Within LDA, Sb_{Ge} (site 2 of 3) in monoclinic Ge₅Te₆ [C2/m] (1 of 15 replaced) is found to have a DOS within ~0.4 eV of EF of 0.453 states/eV per atom.